First-principles data

K2AgSb (space group Cmcm) was studied in vdW-DF-cx, where its formation enthalpy equals -0.43 eV/atom.
Within DFT (LDA), zirconium monogermanide (ZrGe) (space group Cmcm) (-3% equibiaxial strain in (001)) is found to have a cell volume per atom of 17.4 Å3/atom.
SnPbSi2 (space group R3m) was studied in DFT-PBEsol (remark: doubtful: the cell and its end members may not have kept one structure), where its excess enthalpy over a mechanical mixture of R3m SnSi3 and R3m SnPb3 equals 142.2 meV/atom.
Within vdW-DF3-opt2, Ca2Ag2SeTeF2 (space group P4mm) is found to have a formation enthalpy of -2.03 eV/atom.